{"formula": "BiSbSTe2", "case": "sheet, +1% biaxial strain in its plane", "xc": "CHGNet 0.3.0 (machine-learned potential)", "energy relative to the unstrained cell [meV/atom]": 0.443, "mean in-plane stress, positive in tension [N/m]": 0.236}
{"formula": "MnFe2Ni3", "sg": "C2/m", "case": "-1.5% biaxial strain in the (100) plane, other dimensions held", "xc": "MEAM (force field)", "energy relative to the unstrained cell [meV/atom]": 6.565, "mean in-plane stress, positive in tension [GPa]": -6.299}
{"formula": "Ga4Te2SeS", "sg": "P3m1", "case": "-2.4% uniaxial strain along [11-20]", "xc": "MACE-MPA-0+D3(BJ) (machine-learned potential)", "energy relative to the unstrained cell [meV/atom]": 2.915, "uniaxial stress, positive in tension [GPa]": -1.457}
{"formula": "InGaP2", "sg": "P3m1, #156", "case": "+1.8% shear strain between [1-100] and [11-20]", "xc": "GFN1-xTB (tight binding)", "energy relative to the unstrained cell [meV/atom]": 0.775, "shear stress [GPa]": 0.596}